First-principles data

Calculations on the aqueous conversion of [In(C2H3O2)3(H2O)3] (octahedral, singlet, ligand bound by 3 carboxyl O) to [In(C2H3O2)3(H2O)2] (pentagonal bipyramidal, singlet, ligand bound by 5 carboxyl O) (balanced by liquid water; ligand, in any protonation state: acetate) with LC-ωPBE-D3(BJ)/SMD//B3LYP-D4 with no outer waters (remark: not checked against measurements) yield a standard Gibbs energy change at 25 °C of -0.2 kJ/mol. Calculations on the aqueous conversion of [LaF2(OH)(H2O)5] (distorted square antiprismatic, singlet) to [LaF2(OH)(H2O)2] (trigonal bipyramidal, singlet) (water gained or lost referenced to the liquid) with PBE0-D3(BJ)/SMD//B3LYP-D4 with no outer waters (remark: not checked against measurements) yield a standard Gibbs energy change at 25 °C of -28.3 kJ/mol. With LC-ωPBE-D3(BJ)/SMD//B3LYP-D4 with no outer waters, we obtain for the aqueous conversion of [Ti(C2O4)2(H2O)3] (pentagonal bipyramidal, singlet, ligand bound by 4 carboxyl O) to [TiO(C2HO4)2(H2O)2] (pentagonal bipyramidal, singlet, ligand bound by 4 carboxyl O, protonated at carboxyl O ×2) (balanced by liquid water; ligand, in any protonation state: oxalate) (remark: not checked against measurements) a standard Gibbs energy change at 25 °C of -1.2 kJ/mol. Calculations on the aqueous conversion of [Ce(C3H2O4)2(H2O)4] (square antiprismatic, singlet, ligand bound by 4 carboxyl O) to [Ce(C3H2O4)2(H2O)3] (capped trigonal prismatic, singlet, ligand bound by 4 carboxyl O) (balanced by liquid water; ligand, in any protonation state: malonate) with ωB97M-V/SMD//B3LYP-D4 with no outer waters (remark: not checked against measurements) yield a standard Gibbs energy change at 25 °C of 8.4 kJ/mol. Calculations on the aqueous conversion of [Au(C10H13N2O8)(OH)]⁻ (distorted square pyramidal, singlet, ligand bound by 2 amine N and 2 carboxyl O, protonated at carboxyl O) to [Au(C10H13N2O8)(OH)]⁻ (square planar, singlet, ligand bound by 2 amine N and 1 carboxyl O, protonated at carboxyl O) (ligand, in any protonation state: ethylenediaminetetraacetate) with ωB97M-V/SMD//B3LYP-D4 with no outer waters (remark: not checked against measurements) yield a standard Gibbs energy change at 25 °C of 6.3 kJ/mol. Calculations on the aqueous conversion of [Cu(HO2)(H2O2)(O2)(H2O)] (square planar, triplet, ligand bound by 2 O and 1 OH, protonated at O ×2 and coordinated O) to [Cu(HO2)(H2O2)(O2)(H2O)] (square pyramidal, singlet, ligand bound by 3 O and 1 OH, protonated at O ×2 and coordinated O) (ligand, in any protonation state: peroxide) with r2SCAN-D4/SMD//B3LYP-D4 with no outer waters (remark: not checked against measurements; a ligand is largely a radical, so the oxidation state is only formal) yield a standard Gibbs energy change at 25 °C of 13.4 kJ/mol. With LC-ωPBE-D3(BJ)/SMD//B3LYP-D4 with no outer waters, we obtain for the aqueous conversion of [Bi(C6H6O7)(H2O)5]⁺ (distorted dodecahedral, singlet, ligand bound by 1 alcohol OH and 2 carboxyl O, protonated at carboxyl O and coordinated alcohol O) to [Bi(C6H6O7)(H2O)3]⁺ (pentagonal pyramidal, singlet, ligand bound by 1 alcohol OH and 2 carboxyl O, protonated at carboxyl O and coordinated alcohol O) (balanced by liquid water; ligand, in any protonation state: citrate) (remark: not checked against measurements) a standard Gibbs energy change at 25 °C of -7.8 kJ/mol. With ωB97M-V/SMD//B3LYP-D4 with no outer waters, we obtain for the aqueous conversion of [Bi(C2H7NO)(OH)(H2O)3]²⁺ (pentagonal pyramidal, singlet, ligand bound by 1 alcohol OH and 1 amine N, protonated at coordinated alcohol O) to [Bi(C2H6NO)(H2O)5]²⁺ (pentagonal bipyramidal, singlet, ligand bound by 1 alcohol O and 1 amine N) (balanced by liquid water; ligand, in any protonation state: ethanolamine) (remark: not checked against measurements) a standard Gibbs energy change at 25 °C of 8.2 kJ/mol. Calculations on the aqueous conversion of [Hf(C8H4O4)(OH)2(H2O)3] (distorted pentagonal bipyramidal, singlet, ligand bound by 2 carboxyl O) to [Hf(C8H4O4)(OH)2(H2O)2] (octahedral, singlet, ligand bound by 2 carboxyl O) (balanced by liquid water; ligand, in any protonation state: phthalate) with PBE0-D3(BJ)/SMD//B3LYP-D4 with no outer waters (remark: not checked against measurements) yield a standard Gibbs energy change at 25 °C of -16.4 kJ/mol. With LC-ωPBE-D3(BJ)/SMD//B3LYP-D4 with no outer waters, we obtain for the aqueous conversion of [Mn(H3SiO4)2(H2O)4] (octahedral, sextet, ligand bound by 2 O, protonated at O ×6) to [Mn(H3SiO4)2(H2O)3] (trigonal bipyramidal, sextet, ligand bound by 2 O, protonated at O ×6) (balanced by liquid water; ligand, in any protonation state: silicate) (remark: not checked against measurements) a standard Gibbs energy change at 25 °C of -4.3 kJ/mol. Calculations on the aqueous conversion of [Ta(C6H12NO3)(OH)2] (distorted octahedral, singlet, ligand bound by 3 alcohol O and 1 amine N) to [Ta(C6H12NO3)(OH)2(H2O)] (pentagonal bipyramidal, singlet, ligand bound by 3 alcohol O and 1 amine N) (balanced by liquid water; ligand, in any protonation state: triethanolamine) with r2SCAN-D4/SMD//B3LYP-D4 with no outer waters (remark: not checked against measurements) yield a standard Gibbs energy change at 25 °C of 23.8 kJ/mol. Calculations on the aqueous conversion of [TiO(C9H7NO)(H2O)4]²⁺ (distorted octahedral, singlet, ligand bound by 1 phenolic O, protonated at ring N) to [TiO(C9H7NO)(H2O)3]²⁺ (trigonal bipyramidal, singlet, ligand bound by 1 phenolic O, protonated at ring N) (balanced by liquid water; ligand, in any protonation state: 8-hydroxyquinolinate) with PBE0-D3(BJ)/SMD//B3LYP-D4 with no outer waters (remark: not checked against measurements) yield a standard Gibbs energy change at 25 °C of 2.0 kJ/mol. With ωB97M-V/SMD//B3LYP-D4 with no outer waters, we obtain for the aqueous conversion of [As(C2H3O2)2(OH)] (trigonal pyramidal, singlet, ligand bound by 2 carboxyl O) to [As(C2H3O2)2(OH)(H2O)] (seesaw, singlet, ligand bound by 2 carboxyl O) (balanced by liquid water; ligand, in any protonation state: acetate) (remark: not checked against measurements) a standard Gibbs energy change at 25 °C of 25.0 kJ/mol. Calculations on the aqueous conversion of [Co(C6H5N3)2(H2O)4]²⁺ (octahedral, quartet, ligand bound by 2 ring N, protonated at ring N ×2) to [Co(C6H5N3)2(H2O)3]²⁺ (trigonal bipyramidal, quartet, ligand bound by 2 ring N, protonated at ring N ×2) (balanced by liquid water; ligand, in any protonation state: benzotriazole) with LC-ωPBE-D3(BJ)/SMD//B3LYP-D4 with no outer waters (remark: not checked against measurements) yield a standard Gibbs energy change at 25 °C of 17.5 kJ/mol. With ωB97M-V/SMD//B3LYP-D4 with no outer waters, we obtain for the aqueous conversion of [Cd(C2H8N2)2(H2O)2]²⁺ (distorted octahedral, singlet, ligand bound by 4 amine N) to [Cd(C2H8N2)2]²⁺ (tetrahedral, singlet, ligand bound by 4 amine N) (balanced by liquid water; ligand, in any protonation state: ethylenediamine) (remark: not checked against measurements) a standard Gibbs energy change at 25 °C of 1.6 kJ/mol. Calculations on the aqueous conversion of [Ce(C4H2O4)(H2O)8]⁺ (capped square antiprismatic, doublet, ligand bound by 1 carboxyl O) to [Ce(C4H2O4)(H2O)7]⁺ (dodecahedral, doublet, ligand bound by 1 carboxyl O) (balanced by liquid water; ligand, in any protonation state: maleate) with r2SCAN-D4/SMD//B3LYP-D4 with no outer waters (remark: not checked against measurements; Ce's f orbital was held fixed, which can move it by several kJ/mol) yield a standard Gibbs energy change at 25 °C of -5.0 kJ/mol.